- Sn:HfO2 in the non-polar Pbcn phase, 6.25% Sn on cation sites, clamped to the polar phase's (001) plane at 0% biaxial strain, in its own lowest orientation, one quasi-random Hf30Sn2O64 cell: r2SCAN+rVV10 (remark: not checked against measurements) energy relative to the polar o-phase (Pca2_1) film 60.7 meV per formula unit
- antipolar o-phase of Hf0.5Zr0.5O2 with space group P 2_1/b 2_1/c 2_1/a (Pbca), clamped to the polar phase's (101) plane at -2% biaxial strain, in its own lowest orientation, one quasi-random Hf16Zr16O64 cell: HSE06 on r2SCAN+rVV10 geometries (remark: not checked against measurements) energy relative to the polar o-phase (Pca2_1) film -20.8 meV per formula unit
- vacancy-compensated La-doped Pca2₁ ZrO2, La on 6.25% of cation sites and vacancies on 1.56% of O sites, clamped to the polar phase's (111) plane at -2% biaxial strain, in its own lowest orientation, one quasi-random Zr30La2O63 cell: r²SCAN (remark: not checked against measurements) energy relative to the polar o-phase (Pca2_1) film -0.7 meV per formula unit
- antipolar o-phase of ZrO2 with space group P 2_1/b 2_1/c 2_1/a (Pbca), clamped to the polar phase's (101) plane at 0% biaxial strain, in its own lowest orientation: GGA-PBEsol (remark: not checked against measurements) energy relative to the polar o-phase (Pca2_1) film -10.1 meV per formula unit
- polar orthorhombic (Pca21) HfO2 with La on 6.25% of the cation sites and Ta on 6.25% of the cation sites, clamped to the polar phase's (001) plane at +2% biaxial strain, in its own lowest orientation, one quasi-random Hf28La2Ta2O64 cell: GGA-PBEsol (remark: not checked against measurements) energy relative to the polar o-phase (Pca2_1) film -10.5 meV per formula unit
- antipolar orthorhombic (Pbca) ZrO2 with Er on 6.25% of the cation sites and compensating vacancies on 1.56% of the O sites, clamped to the polar phase's (111) plane at +2% biaxial strain, in its own lowest orientation, one quasi-random Zr30Er2O63 cell: r²SCAN (remark: not checked against measurements) energy relative to the polar o-phase (Pca2_1) film 0.8 meV per formula unit
- Sr:Hf0.5Zr0.5O2 in the antipolar Pbca phase, 3.12 cation% Sr, with compensating V_O on 1.56% of O sites, clamped to the polar phase's (111) plane at -1% biaxial strain, in its own lowest orientation, one quasi-random Zr16Hf15SrO63 cell: r²SCAN (remark: not checked against measurements) energy relative to the polar o-phase (Pca2_1) film -17.1 meV per formula unit
- Ga:ZrO2 in the antipolar Pbca phase, 6.25 cation% Ga, with compensating V_O on 1.56% of O sites, clamped to the polar phase's (001) plane at -3% biaxial strain, in its own lowest orientation, one quasi-random Zr30Ga2O63 cell: GGA-PBEsol (remark: not checked against measurements) energy relative to the polar o-phase (Pca2_1) film -61.6 meV per formula unit
- monoclinic P21/c Hf0.5Zr0.5O2 with 6.25% cation-site Lu doping and 1.56% of O sites vacant for charge compensation, clamped to the polar phase's (001) plane at -2% biaxial strain, in its own lowest orientation, one quasi-random Hf15Zr15Lu2O63 cell: r2SCAN+rVV10 (remark: not checked against measurements) energy relative to the polar o-phase (Pca2_1) film -22.2 meV per formula unit
- Ca:HfO2 in the antipolar Pbca phase, 6.25 cation% Ca, with compensating V_O on 3.12% of O sites, clamped to the polar phase's (001) plane at -2% biaxial strain, in its own lowest orientation, one quasi-random Hf30Ca2O62 cell: GGA-PBEsol (remark: not checked against measurements) energy relative to the polar o-phase (Pca2_1) film -47.6 meV per formula unit
- t-phase Hf0.5Zr0.5O2 (P42/nmc) with 6.25% Ca (cation-site basis) and 3.12% compensating O vacancies (O-site basis), clamped to the polar phase's (001) plane at +2% biaxial strain, in its own lowest orientation, one quasi-random Hf15Zr15Ca2O62 cell: GGA-PBEsol (remark: the same calculation in r2SCAN+rVV10 missed its lab check; the tetragonal cell is distorted, and is tetragonal only on average) energy relative to the polar o-phase (Pca2_1) film -0.6 meV per formula unit
- vacancy-compensated Ba-doped Pca2₁ HfO2, Ba on 6.25% of cation sites and vacancies on 3.12% of O sites, clamped to the polar phase's (001) plane at +2% biaxial strain, in its own lowest orientation, one quasi-random Hf30Ba2O62 cell: r2SCAN+rVV10 (remark: not checked against measurements) energy relative to the polar o-phase (Pca2_1) film -19.5 meV per formula unit
- t-phase Hf0.5Zr0.5O2 (P42/nmc) with 12.5% Sc (cation-site basis) and 3.12% compensating O vacancies (O-site basis), clamped to the polar phase's (111) plane at +2% biaxial strain, in its own lowest orientation, one quasi-random Hf14Zr14Sc4O62 cell: LDA (remark: the same calculation in r2SCAN+rVV10 missed its lab check; the polar phase is strongly distorted; the tetragonal cell is distorted, and is tetragonal only on average) energy relative to the polar o-phase (Pca2_1) film -20.1 meV per formula unit
- monoclinic P21/c HfO2 with 6.25% cation-site Lu doping and 1.56% of O sites vacant for charge compensation, clamped to the polar phase's (111) plane at -2% biaxial strain, in its own lowest orientation, one quasi-random Hf30Lu2O63 cell: r2SCAN+rVV10 (remark: not checked against measurements; the monoclinic phase is strongly distorted) energy relative to the polar o-phase (Pca2_1) film 14.9 meV per formula unit
- Mg:Hf0.5Zr0.5O2 in the antipolar Pbca phase, 6.25 cation% Mg, with compensating V_O on 3.12% of O sites, clamped to the polar phase's (001) plane at 0% biaxial strain, in its own lowest orientation, one quasi-random Hf15Zr15Mg2O62 cell: r²SCAN (remark: not checked against measurements) energy relative to the polar o-phase (Pca2_1) film -7.5 meV per formula unit
- tetragonal (P42/nmc) ZrO2 with Ba on 6.25% of the cation sites and compensating vacancies on 3.12% of the O sites, clamped to the polar phase's (001) plane at 0% biaxial strain, in its own lowest orientation, one quasi-random Zr30Ba2O62 cell: r²SCAN (remark: the same calculation in r2SCAN+rVV10 missed its lab check; the tetragonal cell is distorted, and is tetragonal only on average) energy relative to the polar o-phase (Pca2_1) film 35.6 meV per formula unit